According to rigid-ion Morse (force field), tetragonal zinc metatitanate (ZnTiO₃) [I4/mcm] has an atomic volume of 10.6 Å³/atom. At the DFT-PBEsol level, tetragonal Pd₂RhFe [P4/mmm] shows a lowest zone-centre optic mode frequency (negative when imaginary) of 144.7 cm⁻¹. At the DFT (LDA) level, rhombohedral LiGe₂ [R3̄m] (+3% strain applied along the [0001] axis) shows a calculated electronic band gap of 0.00 eV. At the DFT-PBEsol level, Hf5C4O [Immm] shows a formation energy per atom of -1.38 eV per atom.